Compound; Space group; Theory; Remark; Result; measured
HgZnC₂O₆; R3̄; MACE-MPA-0 (machine-learned potential); -; "shear modulus (Hill average) 23.75 GPa; Young's modulus (Hill average) 66.02 GPa; elastic constant C11 167.0 GPa; elastic constant C12 103.9 GPa; elastic constant C13 67.56 GPa; elastic constant C33 118.7 GPa"; -
Bi₂Sb₂S₃Te₃; R3m; PBE+D3(BJ); -; "shear modulus (Hill average) 23.92 GPa; Young's modulus (Hill average) 59.74 GPa; elastic constant C11 89.82 GPa; elastic constant C12 23.67 GPa; elastic constant C13 25.37 GPa"; -
MnFePtNi₉; P3m1; PET-OMat-S (machine-learned potential); -; "shear modulus (Hill average) 88.82 GPa; Young's modulus (Hill average) 230.5 GPa; elastic constant C11 337.8 GPa; elastic constant C12 128.9 GPa; elastic constant C13 105.2 GPa; elastic constant C33 353.6 GPa"; -
Al₃PAsSb; Cm; SevenNet-l3i5 (machine-learned potential); -; "shear modulus (Hill average) 28.96 GPa; Young's modulus (Hill average) 75.12 GPa"; -
Fe2P-type BaCl₂; -; PBE+D3(BJ); -; "shear modulus (Hill average) 15.30 GPa; Young's modulus (Hill average) 40.28 GPa; energy relative to the Pnma structure 3.22 meV/atom; Poisson's ratio (Hill average) 0.317; longitudinal speed of sound in a polycrystal 3.785 km/s"; -
ordered HgS₀.₆Se₀.₄; R3m; Stillinger-Weber (force field); -; "shear modulus (Hill average) 21.84 GPa; Young's modulus (Hill average) 58.55 GPa; elastic constant C11 92.26 GPa; elastic constant C12 48.18 GPa; elastic constant C13 43.39 GPa; elastic constant C33 96.12 GPa"; -
Ti₃Pt₃GeSi₂; P6̄; SevenNet-0 (machine-learned potential); -; "shear modulus (Hill average) 30.75 GPa; Young's modulus (Hill average) 87.01 GPa; elastic constant C11 236.2 GPa; elastic constant C12 162.6 GPa; elastic constant C13 143.5 GPa; elastic constant C33 187.4 GPa"; -
InAlPSb; R3m; DFT-PBE; -; "shear modulus (Hill average) 29.18 GPa; Young's modulus (Hill average) 73.96 GPa; elastic constant C11 97.53 GPa; elastic constant C12 33.24 GPa; elastic constant C13 27.29 GPa; elastic constant C33 105.8 GPa"; -
wurtzite InAs; -; DFT-PBEsol; -; "shear modulus (Hill average) 25.96 GPa; Young's modulus (Hill average) 67.55 GPa; elastic constant C11 94.12 GPa; elastic constant C12 42.75 GPa; elastic constant C13 31.51 GPa; elastic constant C33 110.2 GPa"; InAs (F-43m): shear modulus = 28 GPa, Young's modulus = 74 GPa
Al4As3Sb; Pmm2; DFT-PBE; -; "shear modulus (Hill average) 36.48 GPa; Young's modulus (Hill average) 91.45 GPa"; -
Na₄Fe₄PAs₃; Pmm2; PET-OMat-S (machine-learned potential); -; "shear modulus (Hill average) 28.27 GPa; Young's modulus (Hill average) 69.17 GPa"; -
CdSn2SSe2; P3m1; DFT-PBEsol; -; "shear modulus (Hill average) 24.83 GPa; Young's modulus (Hill average) 65.82 GPa; elastic constant C11 96.35 GPa; elastic constant C12 45.62 GPa; elastic constant C13 50.04 GPa; elastic constant C33 81.33 GPa"; -
wurtzite CdTe; -; DFT-PBEsol; -; "shear modulus (Hill average) 13.83 GPa; Young's modulus (Hill average) 37.36 GPa; elastic constant C11 60.99 GPa; elastic constant C12 35.00 GPa; elastic constant C13 28.28 GPa"; CdTe (F-43m): shear modulus = 14.2 GPa, Young's modulus = 37.3 GPa
Ti₄SiAl₃; Cmmm; PET-OMAD-S (machine-learned potential); -; "shear modulus (Hill average) 64.92 GPa; Young's modulus (Hill average) 164.4 GPa; Poisson's ratio (Hill average) 0.266; longitudinal speed of sound in a polycrystal 7.058 km/s; transverse speed of sound in a polycrystal 3.985 km/s; elastic Debye temperature 532.0 K"; -
ordered Ga₀.₈Al₀.₂Sb; I4̄; MACE-MPA-0 (machine-learned potential); -; "shear modulus (Hill average) 25.57 GPa; Young's modulus (Hill average) 65.57 GPa; elastic constant C11 78.15 GPa; elastic constant C12 32.56 GPa; elastic constant C13 39.72 GPa; elastic constant C33 70.84 GPa"; -
CoNi3GeSi3; Pm; GFN1-xTB (tight binding); doubtful: it relaxed to a cell whose proportions differ from the given one's by over 8%; "shear modulus (Hill average) 43.06 GPa; Young's modulus (Hill average) 114.1 GPa; Poisson's ratio (Hill average) 0.325; longitudinal speed of sound in a polycrystal 5.191 km/s; transverse speed of sound in a polycrystal 2.645 km/s; elastic Debye temperature 373.2 K"; -